{"formula": "In2GaN3", "sg": "Cmc21", "xc": "DFT-r2SCAN", "bulk modulus B_0 [GPa]": 157}
{"formula": "Sr13Nb4O23", "sg": "C2", "xc": "DFT-r2SCAN", "mean atomic volume [Å³/atom]": 15}
{"formula": "Pt2GaGe", "sg": "Pmn21", "case": "(101) surface, slab: large", "xc": "BEEF-vdW, on RPBE's structures", "O adsorption energy (BEEF-vdW) [eV]": 0.73, "CO adsorption energy (BEEF-vdW) [eV]": -0.73, "ΔE_O* − ΔE_CO* (BEEF-vdW) [eV]": 1.46}
{"formula": "PbMg(BO3)2", "sg": "R-3", "xc": "DFT-r2SCAN", "magnetic moment [μ_B/atom]": 0.0}
{"formula": "YVO4", "sg": "I41/amd", "xc": "GW (G0W0@r²SCAN)", "calculated band gap [eV]": 5.2, "measured": "band gap = 3.8 eV"}
{"formula": "Hg3Zn5Sn8P16", "sg": "C2", "xc": "r²SCAN+rVV10", "hydrogenic donor ionization energy E_D [meV]": 4.5, "hydrogenic donor radius [Å]": 109.6, "ε_static (point-charge screening)": 14.5}
{"formula": "KNa3Ga4Te8", "sg": "P21", "xc": "DFT-r2SCAN", "mean atomic volume [Å³/atom]": 33}
{"formula": "(211) NaCu4Cd2Ga5 surface", "sg": "P4/mbm", "xc": "DFT-r2SCAN", "E_surf [J m⁻²]": 0.7}
{"formula": "(11-20) Mg2Ti3O8 surface", "sg": "P63mc", "xc": "DFT-r2SCAN", "E_surf [J m⁻²]": 1.4}
{"formula": "Th2Co3Ga", "sg": "P63/mmc", "case": "(10-12) surface", "xc": "RPBE", "ΔE_N (RPBE) [eV]": -1.15}
{"formula": "SnGeTe2", "sg": "Pmn21", "xc": "optB86b-vdW", "mean atomic volume [Å³/atom]": 30}
{"formula": "FeNi3", "sg": "P4/mmm", "xc": "DFT-r2SCAN", "calculated band gap [eV]": 0.0}